Computed values

According to LDA, HfO2 (polar orthorhombic Pca2₁) doped with Sc on 12.5% of the cation sublattice and charge-balanced by vacancies on 3.12% of O sites (Hf28Sc4O62 SQS (one configuration), (111) film strained biaxially by 0%, collective polarization reversal, o-t-o path) (remark: not checked against measurements; the tetragonal structure is distorted) has a transition-state energy for polarization switching, relative to the initial polar state of 45.0 meV per formula unit, an energy difference between the reversed and initial states at fixed dopant positions of 24.6 meV per formula unit and a spontaneous polarisation along c, taken as half the switched charge of 45.6 μC cm⁻².

According to PBEsol, randomly distributed Hf_W substitutional defects in cubic W (Im-3m, No. 229) (N_defects/N_sites = 3.0/100) has a smallest nearest-neighbour separation between hafnium atoms of 2.79 Å, a closest Hf···W contact of 2.73 Å and a smallest nearest-neighbour separation between tungsten atoms of 2.65 Å.

At the DD-PBE0 on HSE06 geometries level, a lanthanum substitutional on hafnium paired with an yttrium substitutional on hafnium in m-HfO2 (charge -1, spin 1/2, about C1 symmetry, nucleus: Hf with 7 O at 2.01 to 2.33 Å, 2.06 Å from the atom with the most spin) (remark: this charge is never the stable one) shows an integrated spin magnetization in the atom's Voronoi volume of -0.014 electrons.

According to detailed balance with unit sticking on r2SCAN+rVV10//rev-vdW-DF2, AlH2(CH3) adsorbed on Al/Cu-terminated θ-CuAl2(101) (remark: the same calculation in rev-vdW-DF2 missed its lab check on binding energies) has a log₁₀ of the desorption rate coefficient in s⁻¹ at 200 °C of -1.6, a log₁₀ of the desorption rate coefficient in s⁻¹ at 300 °C of 1.7 and a log₁₀ of the desorption rate coefficient in s⁻¹ at 400 °C of 3.9.

At the r2SCAN+rVV10 level, a single cobalt adatom at the B-type step edge, with its triangular microfacet, on nickel (111) (remark: the adatom is metastable, as it's lower once it enters or rearranges the surface) shows an adsorption energy difference between the foot of the step and the terrace (step minus terrace, negative if the step is favored) of -0.826 eV.

According to r2SCAN+rVV10, the reaction Sc* + 3 F* + PMe3(g) → Sc vacancy + ScF3(PMe3)(g) at a top Sc atom (originally bonded to 6 F) on hexacoordinate site on the (100) face of ScF3 (1.62 nm² supercell) (remark: not checked against measurements; includes a rearrangement of the surface; the vacancy's form may be peculiar to r2SCAN+rVV10) has an overall reaction energy per atom removed of 3.20 eV.

According to r2SCAN+rVV10, planar-constrained hexagonal h-Zn0.67Mg0.33O doped with Si on 2.08% of cation sites and charge-balanced by 2.08% cation vacancies (fully relaxed, single Zn30Mg16SiO48 SQS) (remark: not checked against measurements) has an energy referenced to the wurtzite polymorph of 32.3 meV per formula unit.

At the r2SCAN level, phosphorus trapped by the aluminum vacancy in cubic Ni3Al (Pm-3m, No. 221) (P coordinated by 12 Ni, vacancy formation energy included, P from PH3 releasing H2, removed Al referenced to elemental Al) (remark: not checked against measurements; run without spin, though r2SCAN would give the crystal moments) shows an E_sol (no ZPE) of 0.54 eV and a solution energy E_sol including zero-point energy of 0.33 eV.